Simulation summary

TiMgN2 in R-3m, #166, +1% biaxial strain in the (0001) plane; DFT-HSE06; unit cell dimension a: 3.028 angstrom; c-axis lattice parameter: 14.85 angstrom; theoretical density: 4.233 g/cm³; nearest-neighbor distance averaged over all atoms: 2.112 angstrom; shortest Ti–neighbor distance in the first coordination shell: 2.079 angstrom; longest Ti–neighbour distance in the first coordination sphere: 2.079 angstrom
ZnIrBa2N in P4/mmm, #123, +2% uniaxial strain along [110]; r²SCAN+SOC; density of states within about 0.2 eV of the Fermi energy: 0.444 states/eV per atom; strain energy: 1.298 meV per atom; tension-positive uniaxial stress: 0.823 GPa